DFT results

HSE gives a neutral Y antisite on the Pt site (next to 4 Cu, 5 Pt and 3 Y) in orthorhombic Y2Pt5Cu5 (Pmmm) (vs. pure elements, 24 atoms/cell) (remark: doubtful: it includes the strain energy of another functional's geometry) a defect formation enthalpy ΔHf of 0.92 eV.
r²SCAN gives neutral interstitial Cs in tetragonal Cs2SnCl4Br2 (I4/mmm) (vs. pure elements, 36 atoms/cell) a defect formation enthalpy ΔHf of -0.51 eV.
r²SCAN gives a neutral O interstitial defect in monoclinic ordered Cd0.5Zn0.5Se0.25Te0.75 (Pm) (vs. pure elements, 32 atoms/cell) a defect formation enthalpy ΔHf of -0.33 eV.
HSE predicts that a neutral Mg-on-Rh antisite (14-fold site) in MgZr3Rh4 (R-3m) (32-atom cell, from the pure elements) (remark: doubtful: it includes the strain energy of another functional's geometry) has a defect formation enthalpy ΔHf of 2.02 eV.
r²SCAN gives a neutral As-on-Ga antisite (site 4 of 6) in In2Ga6P3As5 (P1) (32-atom cell, from the pure elements) a defect formation enthalpy ΔHf of 2.46 eV.
HSE gives a neutral Al vacancy (site 2 of 2) in trigonal Ti2TaRu6Al3 (P-3m1) (vs. pure elements, 36 atoms/cell) (remark: doubtful: it includes the strain energy of another functional's geometry) a defect formation enthalpy ΔHf of 5.85 eV.
GGA-PBEsol gives a neutral Au vacancy (8-fold site) in tetragonal MgAu6 (P4/mmm) (28-atom simulation cell, Mg-rich chemical potentials) a defect formation enthalpy ΔHf of 0.73 eV.
HSE predicts that a neutral Sn antisite on the Ge site (next to 4 Sn) in triclinic Si7Ge3Sn4 (P1) (vs. pure elements, 28 atoms/cell) (remark: doubtful: it includes the strain energy of another functional's geometry) has a defect formation enthalpy ΔHf of 0.36 eV.
rVV10 gives a neutral Se vacancy (site 2 of 9) in trigonal ordered PtSe1.8Te0.2 (P3m1) (vs. pure elements, 60 atoms/cell) a defect formation enthalpy ΔHf of 1.84 eV.
r²SCAN predicts that a neutral Al vacancy (next to 6 Ag and 6 Al) in trigonal Ag3Cu2Al3 (P3m1) (vs. pure elements, 32 atoms/cell) has a defect formation enthalpy ΔHf of 0.59 eV.
MACE-MPA-0 (machine-learned potential) gives a neutral Cu vacancy in tetragonal ScTiCu4Al2 (P4/mmm) (vs. pure elements, 32 atoms/cell) a defect formation enthalpy ΔHf of 0.91 eV.
PET-OMat-S (machine-learned potential) gives a neutral Br vacancy in hexagonal La5Sn3Br (P6_3/mcm) (vs. pure elements, 36 atoms/cell) a defect formation enthalpy ΔHf of 3.27 eV.
r²SCAN+rVV10 predicts that a neutral Al vacancy (site 2 of 2) in rhombohedral Ga4Al2PAs5 (R3) (vs. pure elements, 48 atoms/cell) has a defect formation enthalpy ΔHf of 4.18 eV.
GGA-PBEsol gives a neutral Al vacancy (site 2 of 3) in triclinic ordered In1.5Al1.5N2P (P1) (vs. pure elements, 24 atoms/cell) a defect formation enthalpy ΔHf of 3.10 eV.
r²SCAN gives a neutral C interstitial defect in monoclinic Mg6ZnGa (C2/m) (vs. pure elements, 32 atoms/cell) a defect formation enthalpy ΔHf of 0.53 eV.
r²SCAN gives a neutral La vacancy (14-fold site) in hexagonal La6CoZn2 (P-62m) (vs. pure elements, 27 atoms/cell) a defect formation enthalpy ΔHf of 1.34 eV.
BEEF-vdW predicts that a neutral Cu antisite on the Pt site (site 3 of 4) in tetragonal WPt9Cu2 (P4/mmm) (vs. pure elements, 48 atoms/cell) (remark: doubtful: it includes the strain energy of another functional's geometry) has a defect formation enthalpy ΔHf of -0.18 eV.
HSE gives a neutral Zn antisite on the Y site in trigonal Mg3Y3AgZn2 (P31m) (vs. pure elements, 27 atoms/cell) (remark: doubtful: it includes the strain energy of another functional's geometry) a defect formation enthalpy ΔHf of 1.45 eV.
HSE predicts that a neutral Xe interstitial defect in hexagonal LaRu (P6_3/mmc) (vs. pure elements, 32 atoms/cell) (remark: doubtful: it includes the strain energy of another functional's geometry) has a defect formation enthalpy ΔHf of 6.42 eV.
GGA-PBEsol predicts that a neutral Sb antisite on the In site (site 1 of 4) in monoclinic ordered InAs0.25Sb0.75 (Pm) (vs. pure elements, 32 atoms/cell) (remark: doubtful) has a defect formation enthalpy ΔHf of 1.23 eV.
vdW-DF2 gives a neutral Y antisite on the Al site in tetragonal Y2ZnAl (P4/mmm) (vs. pure elements, 32 atoms/cell) (remark: doubtful: it includes the strain energy of another functional's geometry) a defect formation enthalpy ΔHf of 2.24 eV.
r²SCAN gives a neutral Ag vacancy (site 4 of 7) in orthorhombic MgAg14Al (Amm2) (vs. pure elements, 32 atoms/cell) (remark: doubtful: it includes the strain energy of another functional's geometry) a defect formation enthalpy ΔHf of 0.58 eV.
HSE gives a neutral He interstitial defect in orthorhombic Ta4NbMo3 (Pmmm) (vs. pure elements, 32 atoms/cell) (remark: doubtful: it includes the strain energy of another functional's geometry) a defect formation enthalpy ΔHf of 3.64 eV.
r²SCAN+rVV10 gives neutral interstitial O in monoclinic Y2ZnMnO6 (C2/m) (vs. pure elements, 40 atoms/cell) a defect formation enthalpy ΔHf of 2.95 eV.
GGA-PBEsol gives a neutral Tl vacancy in Tl2SeI4 (I4/mmm) (28-atom cell, from the pure elements) (remark: doubtful) a defect formation enthalpy ΔHf of 1.51 eV.
r²SCAN+D3(BJ)-ATM gives a neutral Pd vacancy in tetragonal MgLa2Pd2 (P4/mbm) (vs. pure elements, 30 atoms/cell) a defect formation enthalpy ΔHf of 1.80 eV.
BLYP gives a neutral Ga vacancy in monoclinic ordered Sc0.5Ga0.25Al0.25N (C2/m) (vs. pure elements, 32 atoms/cell) (remark: doubtful: it includes the strain energy of another functional's geometry) a defect formation enthalpy ΔHf of 4.33 eV.
r²SCAN gives a neutral C interstitial defect in tetragonal MnPt8 (I4/mmm) (27-atom simulation cell, Mn-rich chemical potentials) (remark: doubtful) a defect formation enthalpy ΔHf of 2.16 eV.
r²SCAN predicts that a neutral As vacancy (site 1 of 4) in InAl5As6 (R3) (24-atom cell, from the pure elements) has a defect formation enthalpy ΔHf of 4.86 eV.
optB86b-vdW predicts that a neutral As vacancy (next to 5 Sc and 1 Ti) in Sc4TiAs5 (I4/m) (40-atom cell, from the pure elements) (remark: doubtful: it includes the strain energy of another functional's geometry) has a defect formation enthalpy ΔHf of 3.26 eV.
HSE gives a neutral N interstitial defect in orthorhombic Ta5WMo6 (Immm) (vs. pure elements, 24 atoms/cell) (remark: doubtful: it includes the strain energy of another functional's geometry) a defect formation enthalpy ΔHf of -0.99 eV.
HSE predicts that a neutral F interstitial defect in orthorhombic In2AlN2As (Imm2) (vs. pure elements, 30 atoms/cell) (remark: doubtful: it includes the strain energy of another functional's geometry) has a defect formation enthalpy ΔHf of -2.21 eV.